First-principles data

crystal  space group  system  theory  result
spodumene (LiAlSi2O6)  -  titanium-for-aluminum substitution (TiAl)  r²SCAN with HSE06 band edges  Ec − ε(−/3−) 0.49 eV
YV2Ir2  #139  -  r²SCAN + spin-orbit coupling  magnetic anisotropy constant K -1.90 MJ/m³; magnetic anisotropy ΔE -0.53 meV per magnetic atom